[DD-r2SCAN] monoclinic HfO₂ in P2₁/c, N_O–N_O complex, O sites: CN = 3 to Hf, d_avg = 2.08 Å, and CN = 3 to Hf, d_avg = 2.08 Å, M = 1 μB (q = +1), 0 μB (q = 0) (remark: it has rearranged away from the named sites; one charge is never the lowest (negative U)): (+1/0) charge transition level above the VBM = 3.46 eV, (+1/0) charge transition level below the CBM = 3.12 eV
[HSE06] alpha-Al₂O₃ in R3̄c, Feᵢ center, total magnetic moment 3 μB for q = +1 and 2 μB for q = 0: (+1/0) charge transition level above the VBM = 6.74 eV, (+1/0) charge transition level below the CBM = 1.38 eV
[r2SCAN] 4H-SiC in P63mc, vanadium (V, which isn't a vacancy) on Si's site next to a vacancy of C, on the hexagonal site of C and the quasi-cubic site of Si, net spin 1 μB at charge +2 and 2 μB at charge +1, in a metastable form at charge +1 (remark: this method missed its lab check): (+2/+1) charge transition level above the VBM = 0.16 eV, (+2/+1) charge transition level below the CBM = 2.45 eV